First-principles data

gaseous Ni(CO)3(NCMe), name: (acetonitrile)tricarbonylnickel by ωB97X-D3(BJ) → zero-point vibrational energy (ZPVE) 1.933 eV